Compound, Space group, System, Functional, Calculated band gap [eV]
La₅Ga₄, C2/m, with the lattice vectors of La₅Si₄, HSE06, 0.00